compound & case & method & result \\
\hline
the gas-phase reaction Ir(dmap)3 + H2O → Ir(OH)(dmap)2 + Hdmap & dmap: 1-dimethylamino-2-propoxo & PBE0-D3(BJ) & magnitude of the transition state's imaginary frequency 783 cm-1; O-H distance in the transition state (breaking bond) 1.175 Å; Ir-O distance in the transition state (breaking bond) 2.117 Å; O-H distance in the transition state (forming bond) 1.260 Å; Ir-O distance in the transition state (forming bond) 2.076 Å \\
gas-phase reaction NiHCl → Ni + HCl & - & PBE0-D3(BJ) & magnitude of the transition state's imaginary frequency 508 cm-1; Ni-H distance in the transition state (breaking bond) 1.546 Å; Ni-Cl distance in the transition state (breaking bond) 2.294 Å; Cl-H distance in the transition state (forming bond) 1.570 Å \\
gas-phase reaction Ga(NEt2)3 + HF → GaF(NEt2)2 + HNEt2 & - & PBE0-D3(BJ) & magnitude of the transition state's imaginary frequency 111 cm-1; F-H distance in the transition state (breaking bond) 1.042 Å; Ga-N distance in the transition state (breaking bond) 1.904 Å; N-H distance in the transition state (forming bond) 1.428 Å; Ga-F distance in the transition state (forming bond) 2.577 Å \\
gas-phase reaction RuCp(dmpd) + H2 → RuCpH + Hdmpd & dmpd: 2,4-dimethylpentadienyl & PBE0-D3(BJ) & magnitude of the transition state's imaginary frequency 1648 cm-1; H-H distance in the transition state (breaking bond) 1.032 Å; Ru-C distance in the transition state (breaking bond) 3.429 Å; C-H distance in the transition state (forming bond) 1.457 Å; Ru-H distance in the transition state (forming bond) 1.708 Å \\